Compound & Space group & System & Functional & Static dielectric constant & measured \\
\hline
KBr$_2$ & R$\bar{3}$m, #166 & - & r²SCAN+D3(BJ)-ATM & 11.9 & - \\
GaAsS4 & I-4 & - & DFT-r2SCAN & 8.2 & - \\
InGaF6 & R-3 & - & DFT-r2SCAN & 6.0 & - \\
Sr2Hf3S8 & C2/m & at 4 GPa & DFT-PBEsol & 18.9 & - \\
Na2Hf3ZrN6 & Cm & - & DFT-PBEsol & 33.3 & - \\
Li$_2$KSb & Fm$\bar{3}$m, #225 & - & DFT-PBEsol & 16.8 & - \\
BiAg$_2$NaBrCl$_5$ & P1, #1 & - & DFT-PBEsol & 11.8 & - \\
Mg4ZnS5 & R3m & - & DFT-r2SCAN & 6.8 & - \\
rhombohedral perovskite potassium niobate & - & - & DFT-r2SCAN & 33.4 & KNbO3 (perovskite, Amm2): static permittivity 700 (298 K) \\
TiAg$_2$Cs$_2$Se$_4$ & C222, #21 & - & DFT-PBEsol & 9.7 & - \\
vacancy-ordered double perovskite rubidium hexachlorostannate & - & ε = +2% along [001], all other strain components zero & DFT-PBEsol & 8.5 & - \\
Hf$_2$Zn$_2$SO$_5$ & P1, #1 & - & DFT-r2SCAN & 24.9 & - \\